Relaxed structures from a DFT study of CH2CH(CH)O adsorbed on Ir(100)

They can include metastable forms and reference structures, such as a clean host or a free molecule. Learned potentials proposed many of the starting structures, and made any amorphous part.

A slab (C3H4Ir80O), relaxed in rev-vdW-DF2 with the first 48 atoms held:
88
Lattice="10.9144 0 0 0 10.9144 0 0 0 25" pbc="T T F"
Ir 0 0 6
Ir 2.729 0 6
Ir 5.457 0 6
Ir 8.186 0 6
Ir 0 2.729 6
Ir 2.729 2.729 6
Ir 5.457 2.729 6
Ir 8.186 2.729 6
Ir 0 5.457 6
Ir 2.729 5.457 6
Ir 5.457 5.457 6
Ir 8.186 5.457 6
Ir 0 8.186 6
Ir 2.729 8.186 6
Ir 5.457 8.186 6
Ir 8.186 8.186 6
Ir 1.364 1.364 7.929
Ir 4.093 1.364 7.929
Ir 6.822 1.364 7.929
Ir 9.55 1.364 7.929
Ir 1.364 4.093 7.929
Ir 4.093 4.093 7.929
Ir 6.822 4.093 7.929
Ir 9.55 4.093 7.929
Ir 1.364 6.822 7.929
Ir 4.093 6.822 7.929
Ir 6.822 6.822 7.929
Ir 9.55 6.822 7.929
Ir 1.364 9.55 7.929
Ir 4.093 9.55 7.929
Ir 6.822 9.55 7.929
Ir 9.55 9.55 7.929
Ir 0 0 9.859
Ir 2.729 0 9.859
Ir 5.457 0 9.859
Ir 8.186 0 9.859
Ir 0 2.729 9.859
Ir 2.729 2.729 9.859
Ir 5.457 2.729 9.859
Ir 8.186 2.729 9.859
Ir 0 5.457 9.859
Ir 2.729 5.457 9.859
Ir 5.457 5.457 9.859
Ir 8.186 5.457 9.859
Ir 0 8.186 9.859
Ir 2.729 8.186 9.859
Ir 5.457 8.186 9.859
Ir 8.186 8.186 9.859
Ir 1.384 1.367 11.836
Ir 4.101 1.369 11.833
Ir 6.821 1.376 11.835
Ir 9.555 1.365 11.811
Ir 1.374 4.092 11.812
Ir 4.097 4.094 11.833
Ir 6.809 4.083 11.832
Ir 9.547 4.101 11.806
Ir 1.361 6.827 11.804
Ir 4.1 6.826 11.818
Ir 6.825 6.816 11.813
Ir 9.55 6.818 11.812
Ir 6.829 9.546 11.804
Ir 9.561 9.545 11.804
Ir 1.37 9.557 11.825
Ir 4.085 9.558 11.836
Ir 8.215 2.733 13.632
Ir 10.897 2.737 13.626
Ir -0.001 5.461 13.634
Ir 2.72 5.485 13.626
Ir 5.461 5.463 13.637
Ir 8.189 5.46 13.638
Ir 0.001 8.186 13.632
Ir 2.728 8.179 13.638
Ir 5.467 8.187 13.63
Ir 8.191 8.184 13.632
Ir 8.219 10.894 13.621
Ir 10.909 10.91 13.638
Ir 2.741 0.012 13.713
Ir 2.618 2.757 13.692
Ir 5.497 10.88 13.675
Ir 5.564 2.733 13.873
O 3.947 2.773 15.246
C 5.572 1.164 15.302
C 3.13 0.48 15.752
C 4.236 1.499 15.942
H 6.44 1.097 15.968
H 2.192 0.837 16.204
H 3.422 10.453 16.243
H 4.337 1.774 17.01

A slab (C3H4Ir80O), relaxed in rev-vdW-DF2 with the first 48 atoms held:
88
Lattice="10.9144 0 0 0 10.9144 0 0 0 25" pbc="T T F"
Ir 0 0 6
Ir 2.729 0 6
Ir 5.457 0 6
Ir 8.186 0 6
Ir 0 2.729 6
Ir 2.729 2.729 6
Ir 5.457 2.729 6
Ir 8.186 2.729 6
Ir 0 5.457 6
Ir 2.729 5.457 6
Ir 5.457 5.457 6
Ir 8.186 5.457 6
Ir 0 8.186 6
Ir 2.729 8.186 6
Ir 5.457 8.186 6
Ir 8.186 8.186 6
Ir 1.364 1.364 7.929
Ir 4.093 1.364 7.929
Ir 6.822 1.364 7.929
Ir 9.55 1.364 7.929
Ir 1.364 4.093 7.929
Ir 4.093 4.093 7.929
Ir 6.822 4.093 7.929
Ir 9.55 4.093 7.929
Ir 1.364 6.822 7.929
Ir 4.093 6.822 7.929
Ir 6.822 6.822 7.929
Ir 9.55 6.822 7.929
Ir 1.364 9.55 7.929
Ir 4.093 9.55 7.929
Ir 6.822 9.55 7.929
Ir 9.55 9.55 7.929
Ir 0 0 9.859
Ir 2.729 0 9.859
Ir 5.457 0 9.859
Ir 8.186 0 9.859
Ir 0 2.729 9.859
Ir 2.729 2.729 9.859
Ir 5.457 2.729 9.859
Ir 8.186 2.729 9.859
Ir 0 5.457 9.859
Ir 2.729 5.457 9.859
Ir 5.457 5.457 9.859
Ir 8.186 5.457 9.859
Ir 0 8.186 9.859
Ir 2.729 8.186 9.859
Ir 5.457 8.186 9.859
Ir 8.186 8.186 9.859
Ir 1.362 1.369 11.808
Ir 4.093 1.367 11.819
Ir 9.544 1.357 11.832
Ir 1.365 4.097 11.811
Ir 4.086 4.095 11.81
Ir 6.82 4.088 11.81
Ir 9.559 4.09 11.804
Ir 1.366 6.821 11.816
Ir 4.088 6.818 11.817
Ir 6.819 6.821 11.816
Ir 9.557 6.82 11.811
Ir 1.36 9.542 11.818
Ir 4.095 9.546 11.832
Ir 6.816 9.558 11.827
Ir 6.833 1.345 11.863
Ir 9.528 9.56 11.853
Ir 0.027 0.003 13.637
Ir 2.714 0.003 13.629
Ir 0.004 2.734 13.637
Ir 2.727 2.733 13.636
Ir 5.452 2.746 13.633
Ir 8.193 2.764 13.637
Ir 5.454 5.448 13.632
Ir 8.191 5.447 13.627
Ir 0 5.457 13.636
Ir 2.729 5.457 13.637
Ir 2.73 8.178 13.642
Ir 10.911 8.178 13.642
Ir 5.409 0.009 13.689
Ir 8.213 0.02 13.728
Ir 5.482 8.187 13.706
Ir 8.166 8.15 13.702
C 6.848 8.454 15.276
O 8.013 10.605 15.631
C 5.625 10.643 15.761
H 6.818 7.604 15.975
C 6.889 9.817 16.001
H 5.732 0.724 16.221
H 4.738 10.139 16.173
H 7.013 9.634 17.09
